Calculated properties

compound & system & method & remark & result \\
\hline
bare Mo(110) surface & reaction [S]* + Mo(CO)6 → [S]Mo(CO)5* + CO at a full inhibitor layer of benzenethiol (bound by PhSH → C6H5* + S* + ½ H2; 2.0 per nm²), 1.54 nm² cell & r²SCAN+rVV10 & not checked against measurements & reaction energy (from the separated reactants to the adsorbed products) -1.32 eV; reaction energy (from the separated reactants to the separated products) 0.11 eV \\
bare Ru(0001) surface & reaction Ru(EtCp)2 → C14H17Ru* + H* (by C-H scission; Ru(EtCp)2 = bis(ethylcyclopentadienyl)ruthenium) at a full inhibitor layer of trichloro(propyl)silane (bound by Si(nPr)Cl3 → SiC3H7Cl* + 2 Cl*; 1.3 per nm²), 1.57 nm² cell & r²SCAN+rVV10 & not checked against measurements; the inhibitors move aside, over an unknown barrier & reaction energy (from the separated reactants to the adsorbed products) -2.51 eV \\
bare Cu(111) surface & reaction [C6H6N]* + HfCpCl3 → Cl* + [C6H6N]Hf(C5H5)Cl2 (HfCpCl3 = trichloro(cyclopentadienyl)hafnium) at a full inhibitor layer of aniline (bound by aniline → C6H6N* + ½ H2; 5.4 per nm²), less one molecule per cell,, 1.48 nm² cell & r²SCAN+rVV10 & not checked against measurements & reaction energy (from the separated reactants to the separated products) 0.10 eV \\
reaction Ir(C2H4)2(acac)* + H* → Ir(C2H4)2* + Hacac* on Ir(111) & Hacac: acetylacetone (enol), acac: acetylacetonate & r²SCAN+rVV10//rev-vdW-DF2 & this method puts whole depositions too far uphill & reaction energy (each species adsorbed separately) -0.48 eV \\
amorphous SiO2 with 4.1 OH/nm² & reaction [CHO2]* + Ru(EtCp)2 → EtCp* + [CHO2]Ru(EtCp) (Ru(EtCp)2 = bis(ethylcyclopentadienyl)ruthenium) at a full inhibitor layer of HCOOH (bound by HCOOH + OH* → CHO2* + H2O; 4.1 per nm²), less one molecule per cell,, 1.45 nm² cell & rev-vdW-DF2//r²SCAN+rVV10 & not checked against measurements; one patch of a glass that a learned potential made; the separated products may be too high; the slab has a lower form & reaction energy (from the separated reactants to the separated products) 2.38 eV \\